DFT results

With r²SCAN, we obtain for CdZn4O5 in Pmn21, no. 31 a net spin moment of 0.00 μ_B/atom.

Calculations on Cu3FeSc3RhO9 in P3m1 with r2SCAN+U (remark: the magnetic order is undecided) yield a net spin moment of 0.10 μ_B/atom.

Calculations on Co4Rh5Pt in C2221 with r²SCAN yield a net spin moment of 1.27 μ_B/atom.

Calculations on HgZnF4 in C2/c, no. 15 with r²SCAN yield a net spin moment of 0.00 μ_B/atom.

Calculations on beta-magnesium silicide with r2SCAN+rVV10 yield a net spin moment of 0.00 μ_B/atom.

With r²SCAN, we obtain for PrNd3 in I4/mmm, no. 139 (remark: 4f moments left out) a net spin moment of 0.00 μ_B/atom.

With r²SCAN, we obtain for Sc2NiZn16 in R3m a net spin moment of 0.00 μ_B/atom.

Calculations on Mg5Be7As8 in Pm, no. 6 with r2SCAN+rVV10 yield a net spin moment of 0.00 μ_B/atom.